amorphous In-Sn-Zn oxide (In:Sn:Zn = 1:1:1); HSE06 (remark: a learned potential made the glass; not checked against measurements); In contribution to the valence band maximum 2 %; Sn contribution to the valence band maximum 1 %; Zn contribution to the valence band maximum 11 %; O contribution to the valence band maximum 86 %
a-In-Sn-Zn-O with an In:Sn:Zn atomic ratio of 4:1:1; HSE06 (remark: a learned potential made the glass; not checked against measurements); In contribution to the valence band maximum 4 %; Sn contribution to the valence band maximum 0 %; Zn contribution to the valence band maximum 9 %; O contribution to the valence band maximum 87 %
amorphous indium-titanium oxide with a cation ratio of In:Ti = 5:1; HSE06 (remark: a learned potential made the glass; not checked against measurements); In contribution to the valence band maximum 5 %; Ti contribution to the valence band maximum 1 %; O contribution to the valence band maximum 94 %